First-principles data

| Formula | Space group | Functional | Result |
|---|---|---|---|
| CoRh5Al6 | #71 | DFT (r2SCAN) | mean Bader charge (Co) -1.28 e; mean Bader charge (Rh) -2.22 e; mean Bader charge (Al) 2.07 e |
| Y5Ru4Rh | #123 | DFT (r2SCAN) | mean Bader charge (Y) 1.52 e; mean Bader charge (Ru) -1.53 e; mean Bader charge (Rh) -1.50 e |
| RhCu2Au | #123 | DFT (r2SCAN) | mean Bader charge (Rh) -0.23 e; mean Bader charge (Cu) 0.27 e; mean Bader charge (Au) -0.31 e |
| CsEr6CI12 | #148 | r2SCAN+rVV10 | mean Bader charge (Cs) 0.85 e; mean Bader charge (Er) 1.66 e; mean Bader charge (C) -2.50 e; mean Bader charge (I) -0.69 e |
| Rb3Be2PaO6 | #164 | DFT (r2SCAN) | mean Bader charge (Rb) 0.84 e; mean Bader charge (Be) 1.74 e; mean Bader charge (Pa) 2.96 e; mean Bader charge (O) -1.49 e |
| C10H10O6 | #15 | r2SCAN+rVV10 | mean Bader charge (C) 0.52 e; mean Bader charge (H) 0.20 e; mean Bader charge (O) -1.20 e |
| Ba2CuZnMn2F14 | #15 | r2SCAN+U | mean Bader charge (Ba) 1.76 e; mean Bader charge (Cu) 1.44 e; mean Bader charge (Zn) 1.55 e; mean Bader charge (Mn) 2.03 e; mean Bader charge (F) -0.76 e |
| Tl2PtI5 | #69 | r2SCAN+rVV10 | mean Bader charge (Tl) 0.57 e; mean Bader charge (Pt) 0.08 e; mean Bader charge (I) -0.24 e |
| KZrS2F | #11 | DFT (r2SCAN) | mean Bader charge (K) 0.87 e; mean Bader charge (Zr) 2.35 e; mean Bader charge (S) -1.22 e; mean Bader charge (F) -0.78 e |
| C6H12N6O8Pt | #14 | r2SCAN+rVV10 | mean Bader charge (Pt) 0.93 e; mean Bader charge (C) 1.76 e; mean Bader charge (O) -1.19 e; mean Bader charge (N) -1.30 e; mean Bader charge (H) 0.49 e |
| Rb3Bi2ScSe6 | #12 | r2SCAN+rVV10 | mean Bader charge (Rb) 0.78 e; mean Bader charge (Bi) 1.19 e; mean Bader charge (Sc) 1.83 e; mean Bader charge (Se) -1.09 e |
| In15SnO24 | C2 | DFT (r2SCAN) | mean Bader charge (In) 1.93 e; mean Bader charge (Sn) 2.47 e; mean Bader charge (O) -1.31 e |